Simulation summary

- ordered GaSe0.5S0.5 (space group P-3m1, no. 164), P-3m1 order with 0% unlike pairs: LDA (remark: doubtful: it includes the strain energy of another functional's geometry) energy relative to the P-6m2 order -0.229 meV/atom
- VMnAlC (space group P3m1), P3m1 order with 33% unlike pairs: r2SCAN (remark: doubtful: it includes the strain energy of another functional's geometry) energy relative to the P-6m2 order -6.016 meV/atom
- 2H-WSSe (space group P63mc, no. 186): GFN1-xTB (tight binding) energy relative to the P-6m2 order 3.746 meV/atom
- Ni4Bi3Sb (space group P-3m1, no. 164), P-3m1 order with 25% unlike pairs: PBE (remark: doubtful: it includes the strain energy of another functional's geometry) energy relative to the P-6m2 order 0.153 meV/atom